Task: estimate the optB86b-vdW on r²SCAN geometries result for vacancy-mediated La diffusion in RuAl (ruthenium monoaluminide) [Pm3̄m, no. 221] (on the Al sublattice, in a pair with one Al vacancy) (remark: not checked against measurements; a structure wasn't relaxed in its final electronic state; an upper bound; activation energies built on it missed their lab check).
Answer: migration barrier in all three dimensions 3.53 eV and maximum saddle-point energy of the dopant-moving jumps, with the lowest dopant–vacancy pair as zero 1.72 eV

Task: estimate the RPBE//r²SCAN+rVV10 result for the removal of one surface atom as AuF3(g) on clean Au(100) surface after uptake of 5.9 F atoms/nm² (periodic surface cell, 1.34 nm² in area) (remark: not checked against measurements; an upper bound).
Answer: removal energy of the most easily removed site found, with surface species providing any ligands 2.00 eV

Task: estimate the r²SCAN ΔSCF result for Be on In's site next to interstitial H in zinc-blende InP [F-43m] (charge 0, atom: P with 1 H at 1.42 Å and 3 In at 2.57 Å, 1.4 Å from the defect) (remark: such values missed their lab check, which had only other elements; one k-point can split like atoms by about 0.3 eV).
Answer: P 2p core-level shift relative to the perfect crystal 0.62 eV, P 2p BE shift due to initial-state effects, relative to the perfect lattice 0.36 eV and screening contribution to the P 2p binding-energy shift with respect to the pristine crystal 0.26 eV

Q: What does r²SCAN with semicore states give for a Zn atom (bonded to 4 O at 1.91 to 2.00 Å) in a-InZnO (In:Zn = 1:2) (quenched sample no. 7, free of defects) (remark: such values missed their lab check; a learned potential made the glass)?
A: The ⁶⁷Zn quadrupole coupling C_Q (eQV_zz/h) is 21.6 MHz.

Task: estimate the r2SCAN meta-GGA result for vacancy-mediated Ir diffusion in CoSi₂ (cobalt disilicide) [Fm3̄m, no. 225] (on the Co sublattice, in a pair with one Co vacancy) (remark: this method missed its lab check; an upper bound).
Answer: activation energy for diffusion with a frozen-in vacancy concentration 2.43 eV

Task: estimate the B2GP-PLYP-D3(BJ)//ωB97X-D3(BJ) result for the gas-phase dissociative ionization e⁻ + MgCp(SMe) → MgCp + SMe⁺ (rearranged) + 2 e⁻ (remark: not checked against measurements).
Answer: minimum energy thermochemically required for the reaction at 0 K 11.14 eV

Q: What does ωB97M-V/SMD//B3LYP-D4 give for the cleavage of the Zr–O bond by aqueous H₂PO₄⁻ in the Zr(OH)₃-OZr(OH)₃ cluster model of ZrO₂ (3 additional explicit water molecules, 1 M etchant, pathway in which the metal first binds the incoming group) (remark: this method missed its lab check; includes the metal's uptake of water; the metal may hold too few waters; forms with a further bridge, which can be much lower, were left out)?
A: The electronic energy of TS1 (Zr–O bond formation and H transfer) relative to the separated reactants is -137.9 kJ/mol, the electronic energy of intermediate I1 (bond retained, non-aqua ligand newly attached to the metal) measured from the separated-reactant limit is -201.4 kJ/mol, the TS2 electronic energy (H transfer, vs. free reactants) is -165.7 kJ/mol and the ΔE(TS3, Zr–O cleavage) relative to isolated reactants is -143.7 kJ/mol.

Q: What does r²SCAN+rVV10 give for the reaction Br* + H* → HBr(g) (recombinative desorption) at the two atoms of one dimer (C-Br and C-H) on otherwise H-passivated diamond(001)-2×1 (slab model with a 1.01 nm² lateral cell) (remark: not checked against measurements; the surface rearranged as it relaxed)?
A: The ΔE to the non-interacting products (reaction energy) is 3.28 eV.

Q: What does HSE06 ΔSCF on r²SCAN+rVV10 geometries give for a surface O atom (bonded to Si, and to Mo of the adsorbate; 0.2 Å below the adsorbate-free surface's top heavy atom) beside the adsorbed product of the step O-Mo(NtBu)2(NMe2)* + H2O → O-Mo(NtBu)(NHtBu)(NMe2)(OH)* (earlier: Mo(NtBu)2(NMe2)2 binds at O-H and loses NMe2 as HNMe2) on α-cristobalite SiO₂(101) surface with 4.9 single silanol groups per nm² (adsorbate coverage of 0.61 per nm²) (remark: its lab check passed, but had no case like this; the product may have lower forms)?
A: The O 1s BE (vs. E_vac of the adsorbate-free surface, one-point calibration to experiment) is 536.63 eV and the O 1s BE shift from the substrate signal is -1.32 eV.

Q: What does HISS give for an intact Ga–O bond close to the Al₂O₃/In₀.₅Ga₀.₅As(110) interface (0.0 Å into the amorphous Al2O3 from interface 1, the upper (110) face of In0.5Ga0.5As against Al2O3, total charge 0, reaction: Ga-O + H2 → Ga-H + H-O) (remark: one path at one site in one model; not checked against measurements)?
A: The ΔEIS vs. neutral site + H₂(g) is 0.31 eV, the ΔETS vs. neutral site + H₂(g) is 0.94 eV and the final-state energy relative to the isolated neutral site and gas-phase H₂ is 0.51 eV.

Task: estimate the r2SCAN meta-GGA result for a Ga atom (bonded to 4 O; 3.40 Å from the defect) at interstitial H (charge +1; as a hydroxyl; nearest metals Ga at 2.4 Å, Ga at 2.5 Å, In at 2.5 Å, Ga at 2.7 Å and Ga at 3.3 Å) in amorphous In-Ga oxide (In:Ga = 1:5) (remark: such values missed their lab check; a learned potential made the glass).
Answer: gallium-71 quadrupolar coupling C_Q 17.8 MHz and EFG tensor asymmetry 0.34

Q: What does HSE06 hybrid DFT give for Cl_O in cubic yttrium(III) oxide (net spin moment: 0 μB for charge +1, 1 μB for charge 0)?
A: The configuration coordinate displacement ΔQ for the +1/0 transition is 2.77 amu^½ Å and the largest atom displacement on changing charge state, +1/0 is 0.14 Å.

Task: estimate the r²SCAN with HSE06 band edges result for C_Cu in cuprite dicopper oxide (μ_C − μ_C(elemental) = 0 eV, μ_Cu − μ_Cu(elemental) = 0 eV) (remark: not checked against measurements).
Answer: energy of formation for net charge -1 with the electron chemical potential at the VBM 3.94 eV and formation energy with the Fermi level at midgap 2.92 eV

Task: estimate the PBEsol ΔSCF on r²SCAN+rVV10 geometries result for a C atom (in C6H18HfN3; bonded to 3 H and N; C-N 1.45 Å) of the adsorbed product of the step Hf(NMe2)4 → Hf(NMe2)3* + NMe2* on bare (110)-oriented molybdenum surface (adsorbate coverage of 0.89 per nm²) (remark: not checked against measurements; the product may have lower forms; the hole is probably overscreened in this small cell; a charge-transfer final state, so the main line may lie higher).
Answer: core-level C 1s binding-energy shift (relative to C bonded to 3 H and N in gaseous Hf(NMe2)4, a mean over 8 such atoms, after adding the adsorbate-free surface's work function) -0.35 eV

Task: estimate the harmonic transition-state theory on rev-vdW-DF2 result for TiCl₄_ads + H_ads → TiCl₃_ads + HCl_ads on the Si-terminated C54-TiSi₂(111) surface pre-covered by 17.6 hydrogen atoms per square nanometre (slab area 1.36 × 10⁻¹⁴ cm² per cell) (remark: this method missed its lab check on clean surfaces' barriers; the surface itself rearranges; the layer has a lower arrangement that the search missed; the barrier may be too high, as the path starts above the reactants' lowest state; the layer rearranges into a higher form than its reference, and a lower one may exist; the search may have missed a lower arrangement of the layer; may include a further rebuilding of the surface; may be too fast, as any rise to the separated fragments isn't counted).
Answer: log10 of the forward rate constant in s⁻¹ at 200 °C, per site at unit coverages -7.0, log10 of the forward rate constant in s⁻¹ at 300 °C, per site at unit coverages -3.4 and log10 of the forward rate constant in s⁻¹ at 400 °C, per site at unit coverages -0.9

Q: What does HSE06 hybrid DFT give for a Ga vacancy near the Si₃N₄ interface on both polar faces of Al₀.₂₅Ga₀.₇₅N (interface 2: N-polar Al₀.₂₅Ga₀.₇₅N(0001̄) against Si₃N₄, site 3.9 Å into Al₀.₂₅Ga₀.₇₅N with 4 N neighbours) (remark: one site in one model; the defect moves or rebonds away from this site; this method missed its lab check)?
A: The isotropic HFCC (14N) of the atom with the largest spin population, charge state +4 is 28.2 MHz.